First-principles data

| Formula | Space group | System | Theory | 50% thermal conductivity accumulation frequency at 100 nm grain size [cm⁻¹] | 90% thermal conductivity accumulation frequency at 100 nm grain size [cm⁻¹] |
|---|---|---|---|---|---|
| lanthanum orthotellurate | P2₁2₁2₁, orthorhombic | at 300 K | r²SCAN | 52 | 140 |
| Mo₃VSe₈ | P6̄m2, hexagonal | at 600 K | r²SCAN+rVV10 | 81 | 137 |
| AlCrS3 | Cmc21 | at 300 K | r²SCAN+rVV10 | 106 | 187 |
| orthorhombic distrontium germanide | Pnma, orthorhombic | at 600 K | r²SCAN | 43 | 117 |
| beta-CuNa₂P₂O₇ | - | at 300 K | r²SCAN | 53 | 236 |
| Cd4OF6 | P42/nmc | at 300 K | r²SCAN | 53 | 154 |
| KV5S8 | Cm | at 600 K | r²SCAN | 67 | 173 |
| MoScO₄ | Pbcn, orthorhombic | at 300 K | r²SCAN+U | 102 | 234 |
| MoCrSiO₆ | P4₂nm, tetragonal | at 600 K | r²SCAN+U | 135 | 319 |
| SnIn₂CaO₆ | R3, rhombohedral | at 600 K | r²SCAN | 76 | 184 |
| Sr4SbPO | I4mm | at 300 K | r²SCAN+rVV10 | 66 | 299 |
| dilithium cuprate | Immm, orthorhombic | at 600 K | r²SCAN | 142 | 330 |